GGA-PBEsol gives a (100) slab of Pt8Al (about 8 Å thick ({110} on the underlying cubic axes), with Pd for the outermost Pt) a work function of 4.84 eV.
r2SCAN+D4 gives tetragonal In4GaNAs4 (No. 82) a volume of 23.9 Å³ per atom.
vdW-DF-cx gives a neutral missing Si atom (site 2 of 7) in monoclinic TiSi7C8 (No. 8) (32-atom cell) (remark: doubtful: the cell, or its vacuum, may be too small for this result) a calculated widest gap near the Fermi level of 1.065 eV and a calculated gap between filled and empty levels of 1.065 eV.
HSE predicts that the (110) surface of cubic MgPtPdGe (No. 216) (6.6 Å film) (remark: doubtful: it includes the strain energy of another functional's geometry) has a surface energy of 0.88 J/m².